With r2SCAN+rVV10, we obtain for Mo8BS16Br3 in R32 a magnetic moment of 0.00 μB per atom.
With r2SCAN+rVV10, we obtain for Ca3Bi2Sc3Se4 in P-3m1 a magnetic moment of 0.00 μB per atom.
With r2SCAN+rVV10, we obtain for SnAg₂BaTe₄ in I222 a magnetic moment of 0.00 μB per atom.
With r2SCAN+rVV10, we obtain for YCo4Sn2GeSb9 in P1 a magnetic moment of 0.00 μB per atom.